Lu2CoGe2 (C2/m, monoclinic) was studied in r²SCAN, where its formation energy equals -0.73 eV per atom.

Mg4ZnO5 (I4/m) was studied in HSE06, where its formation energy equals -2.52 eV per atom.

Within r²SCAN, Tb3Ir3Ga8 (Immm, orthorhombic) is found to have a bulk modulus of 111 GPa.

Ho2ZnSb4 (P-4m2, tetragonal) was studied in r²SCAN, where its coherence length without defects in r2SCAN equals 3322 nm, its London penetration depth without defects in r2SCAN equals 49 nm, its product of λ and the phonons' mean square energy in r2SCAN equals 65 meV² and its logarithmic mean energy of the phonons that couple in r2SCAN equals 9.9 meV.

LiPbP3O9 (P-1, triclinic) was studied in r2SCANh, of the electrons alone, at long wavelengths, where its birefringence equals 0.029 and its refractive index equals 1.678.

La2ZnTi3O10 (I-4m2) was studied in G₀W₀@r2SCAN, with spin-orbit coupling where it matters, averaged at 300 K, over all directions, where its mean electron mass by G0W0 equals 0.715 mₑ.

Within r²SCAN, La3BiTe2 (P-3m1, trigonal) is found to have a shear modulus of 28 GPa and a Young's modulus of 72 GPa.

Within r2SCANh, K3V5O14 (P31m, trigonal) is found to have an electronic permittivity of 3.80, a lowest optical vibration at Γ of 65 cm⁻¹ and a highest vibration at Γ, with the longitudinal shift of 1086 cm⁻¹.